Computed values

the (0001) Zn2P2S6 surface (R-3, No. 148) was studied in band alignment in G0W0 (on r2SCAN's bands), where its ionisation energy by G0W0 equals 7.28 eV and its electron affinity by G0W0 at the most stable face equals 3.74 eV. the (001) Bi2OSe2 surface (P4/nmm, No. 129) was studied in band alignment in G0W0 (on r2SCAN's bands), where its ionisation energy by G0W0 equals 6.04 eV and its electron affinity by G0W0 at the most stable face equals 4.82 eV. Within band alignment in G0W0 (on r2SCAN's bands), the (11-20) CdZn4S5 surface (P3m1, No. 156) is found to have an ionisation energy by G0W0 of 6.88 eV and an electron affinity by G0W0 at the most stable face of 4.02 eV. the (110) Cu2CdO4 surface (I41/a, No. 88) was studied in G0W0 from r2SCAN, with the vacuum from r2SCAN, where its ionisation energy by G0W0 equals 7.12 eV and its electron affinity by G0W0 equals 5.70 eV. Within band alignment in G0W0 (on r2SCAN's bands), the (02-21) surface of α-B (R-3m) (remark: about 0.4 eV less on a face of like energy) is found to have an ionisation energy by G0W0 of 5.89 eV and an electron affinity by G0W0 at the most stable face of 3.79 eV. Within band alignment in G0W0 (on r2SCAN's bands), the (100) MgCdTe2 surface (P-4m2, No. 115) is found to have an ionisation energy by G0W0 of 6.80 eV and an electron affinity by G0W0 at the most stable face of 3.95 eV. Within band alignment in G0W0 (on r2SCAN's bands), the (211) cubic pyrochlore Ca2Ta2O7 surface (remark: a learned potential puts a cut that couldn't be used 0.17 J/m² lower) is found to have an ionisation energy by G0W0 of 6.46 eV and an electron affinity by G0W0 at the most stable face of 1.84 eV. the (110) Cd4TeSe2S surface (I-42m, No. 121) (against: CdS) was studied in band alignment in G0W0 (on r2SCAN's bands), where its ionisation energy by G0W0 equals 6.71 eV, its electron affinity by G0W0 equals 4.94 eV, its barrier for electrons from CdS by G0W0 equals -0.18 eV, its barrier for holes from CdS by G0W0 equals -0.53 eV and its limiting barrier from CdS by G0W0 equals -0.53 eV.